DFT results

Calculations on a-(Al2O3)0.316(HfO2)0.342(BaO)0.211(SiO2)0.132 with r2SCAN (remark: a learned potential made the glass) yield a static dielectric constant of 12.215.

With r2SCAN, we obtain for a-(Ta2O5)0.418(ZrO2)0.582 (remark: a learned potential made the glass) a static dielectric constant of 19.971.

With r2SCAN, we obtain for a-Si0.54Al0.26B0.2O0.979N0.527 (remark: a learned potential made the glass) a static dielectric constant of 6.287.

Calculations on a-(Al2O3)0.471(Ta2O5)0.21(SrO)0.319 with r2SCAN (remark: a learned potential made the glass) yield a static dielectric constant of 10.644.

With r2SCAN, we obtain for a-(SiO2)0.723(SrO)0.213(Al2O3)0.064 (remark: a learned potential made the glass) a static dielectric constant of 6.137.

Calculations on a-(SiO2)0.75(La2O3)0.163(Al2O3)0.088 with r2SCAN (remark: a learned potential made the glass) yield a static dielectric constant of 9.027.

Calculations on a-(HfO2)0.601(Al2O3)0.093(TiO2)0.164(SrO)0.142 with r2SCAN (remark: a learned potential made the glass) yield a static dielectric constant of 18.520.

With r2SCAN, we obtain for a-(B2O3)0.475(La2O3)0.22(SiO2)0.305 (remark: a learned potential made the glass) a static dielectric constant of 9.089.

With r2SCAN, we obtain for a-(SnO2)0.667(Al2O3)0.207(In2O3)0.127 (remark: a learned potential made the glass) a static dielectric constant of 13.127.

Calculations on amorphous Hf74Si26 oxide with r2SCAN (remark: a learned potential made the glass) yield a static dielectric constant of 14.013.

Calculations on a-(Al2O3)0.78(P2O5)0.22 with r2SCAN (remark: a learned potential made the glass) yield a static dielectric constant of 6.586.

Calculations on a-SnO2–Ga2O3–In2O3 (66.7 mol% SnO2, 19.3 mol% Ga2O3, 14 mol% In2O3) with r2SCAN (remark: a learned potential made the glass) yield a static dielectric constant of 13.818.